Task: estimate the r2SCAN+rVV10 result for the Wulff shape of tetragonal (P42/nmc) HfO2 (indexed on the primitive cell, with water at a chemical potential of -1.5 eV from a free molecule's energy at 0 K, built from the faces (001), (100), (101), (110), (112)) (remark: not checked against measurements).
Answer: area share of the (101) faces 55 %, area share of the (001) faces 4 %, area share of the (110) faces 15 %, area share of the (100) faces 6 % and area share of the (112) faces 20 %

Task: estimate the r2SCAN+rVV10 result for the Wulff shape of tetragonal (P42/nmc) Hf0.5Zr0.5O2 (indexed on the primitive cell, bare, built from the faces (001), (100), (101), (110), (112)) (remark: not checked against measurements).
Answer: area share of the (101) faces 76 %, area share of the (001) faces 8 %, area share of the (110) faces 6 %, area share of the (100) faces 9 % and area share of the (112) faces 0.0 %